DFT results

TiNbCo5Al (P4/mmm), neutral Nb-on-Al antisite, 32-atom cell, from the pure elements by r2SCAN → E_f 2.21 eV
ZrPtSSe₃ (Pm), 2D sheet, 2L by r2SCAN+D3(BJ) → computed VBM–CBM gap 0.71 eV
In2Ga2P3As (Pm), neutral P vacancy (site 6 of 6), 32-atom cell, from the pure elements by HSE06 (remark: doubtful: it includes the strain energy of another functional's geometry) → E_f 2.67 eV
Mo₃Ru₂Ni (P-6m2), Vac(Ni)⁰ defect, 54-atom host supercell by PBEsol → density of states N(E) averaged over approximately E_F ± 0.4 eV 0.887 states/eV per atom
CsCu2Cl2I (P21/m), (100) surface, 14.1 Å film by PET-OMAD-S+D3(BJ) (machine-learned potential) → surface energy 0.30 J m-2
GeSi3 (P-4m2), P substituting for Si (site 3 of 4), 1 in 24 by r2SCAN → unit-cell edge length a 3.902 Å, c-axis lattice parameter 10.80 Å, mean dopant-site bond length (CN = 4) 2.343 Å, volumetric strain based on volume per atom -0.771 %
Li₂TlAsI₆, (11-20)-cut slab, ≈11-Å-thick layer, indices in the ordered crystal's lattice basis by LDA → ionization potential (IP) 6.29 eV
Ta₃Ag₂ (I4/mmm) by r2SCAN-L → density of states N(E) averaged over approximately E_F ± 0.2 eV 0.597 states/eV per atom